TASK on r²SCAN geometries run on 4H-SiC (P63mc) with Ga on 2.78% of the C sites (1.3×10²¹ cm⁻³), periodic array of neutral dopants, site beside 4 Si (hexagonal), at the undoped r2SCAN lattice, site symmetry 3m, no spin-orbit coupling (remark: not checked against measurements; another form is close in energy, and other methods may prefer it; one dopant per cell can't show mixed charge states) finished: number of free carriers per dopant in the host's bands = 0.00
r2SCAN run on SiGe:Sn (F-43m, N_Sn = 3.7×10²⁰ cm⁻³, 1.56% of Si sites), ordered alloy, periodically repeated neutral dopants, lattice constants fixed at the undoped r2SCAN values, no SOC (remark: not checked against measurements) finished: number of free carriers per dopant in the host's bands = 0.00
LAK on r²SCAN geometries run on hexagonal SiC (4H, P6₃mc) with 1.3×10²¹ Sn atoms/cm³ occupying 2.78% of the C positions, dopants: neutral and periodic, site: hexagonal, neighbors: 4 Si, lattice: undoped r2SCAN, site symmetry: 3m, SOC: off (remark: not checked against measurements; another form is close in energy, and other methods may prefer it) finished: number of free carriers per dopant in the host's bands = 0.00
r2SCAN run on β-Ga2O3 (C2/m) with Sb on 1.67% of the Ga sites (6.3×10²⁰ cm⁻³), periodic array of neutral dopants, site beside 6 O, at the undoped r2SCAN lattice, site symmetry m, no spin-orbit coupling (remark: not checked against measurements; another form is close in energy, and other methods may prefer it; one dopant per cell can't show mixed charge states) finished: number of free carriers per dopant in the host's bands = 0.00
LAK on r²SCAN geometries run on P42/mnm phase of SnO2 containing 1.1×10²¹ lead atoms per cm³ in place of 4.17% of its tin atoms, periodic array of neutral dopants, at the undoped r2SCAN lattice, no spin-orbit coupling (remark: not checked against measurements) finished: number of free carriers per dopant in the host's bands = 0.00
TASK on r²SCAN geometries run on GaAs:Bi (F-43m, N_Bi = 3.4×10²⁰ cm⁻³, 1.56% of As sites), neutral dopants on a regular lattice, r2SCAN cell of the dopant-free crystal, SOC off (remark: not checked against measurements) finished: number of free carriers per dopant in the host's bands = 0.00
HSE06 on r²SCAN geometries run on InGaZnO4 (R3m) with Ce on 25% of the In sites (3.1×10²¹ cm⁻³), crystal with Ga and Zn in separate layers, periodic array of neutral dopants, at the undoped r2SCAN lattice, no spin-orbit coupling (remark: not checked against measurements; one dopant per cell can't show mixed charge states) finished: number of free carriers per dopant in the host's bands = 0.00
TASK on r²SCAN geometries run on Ge (Fd-3m) with Sn on 1.56% of the Ge sites (6.8×10²⁰ cm⁻³), periodic array of neutral dopants, at the undoped r2SCAN lattice, no spin-orbit coupling, conduction band edge taken at L (remark: not checked against measurements) finished: number of free carriers per dopant in the host's bands = 0.00